compound, symmetry, case, method, remark, result
interstitial Co in amorphous GeS₂, -, "q = 0, ensemble mean over amorphous models, lowest-energy site in each", r²SCAN, this method missed its lab check; a learned potential made the glass; the guest binds to a flaw of the glass in some cells, separation of the cobalt atom from its closest neighbor 2.24 Å
Si, "Fd3̄m, #227", "Si-site Co impurity at the 90-degree Shockley partial dislocation, Burgers vector 1/6⟨112⟩, line along ⟨110⟩, glide plane (111), core structure: glide set, with the double-period reconstruction, one defect per 15.4 Å of line", r²SCAN, -, "d_NN(Co), bulk, q = -1 2.25 Å; q_Löwdin(Co), bulk, defect charge -1 0.56 e; local magnetic moment of Co in the bulk host, charge state -1 (Hirshfeld partitioning) 1.36 μB"
an extra Co atom in amorphous GeSe, -, "charge -1, mean over cells' lowest sites", r²SCAN, this method missed its lab check; a learned potential made the glass; charge or spin leaves the guest in some cells, separation of the cobalt atom from its closest neighbor 2.29 Å